* La3Ag (P4/mmm), at the lattice parameters of La3Cu: DFT-r2SCAN resistivity times mean free path, ρλ (in the basal plane) 9.910 10⁻¹⁶ Ω m², resistivity times mean free path, ρλ (along c) 15.00 10⁻¹⁶ Ω m²